DFT results

tetragonal BaRhInSn$_{2}$ (I4mm) | r²SCAN | magnetic moment 0.00 Bohr magnetons per atom
hexagonal TcBe$_{2}$ (P-62m) | r²SCAN | magnetic moment 0.00 Bohr magnetons per atom